| Compound | Symmetry | Case | Theory | Remark | Result |
|---|---|---|---|---|---|
| YTaAl | #129 | (100) surface, 6.1 Å thick | HSE12 | - | work function φ 3.34 eV |
| CoAl₃ | #63 | neutral V_{Al} center (12-fold site), supercell size: 24 atoms, chemical potential limit: Co-rich | LDA | doubtful: it includes the strain energy of another functional's geometry | formation enthalpy 1.48 eV |
| Ca₂Cu₃Ga₂ | #12 | Li_{Ga} center, sublattice concentration 1/8 | PBEsol | - | substitution energy E_sub 1.00 eV |
| Zr2TiSnO8 | Pmma | - | r2SCAN | doubtful: the cell and its end members may not have kept one structure | mixing energy relative to ZrTiO₄ and ZrSnO₄ in the Pmma structure -1.342 meV atom⁻¹ |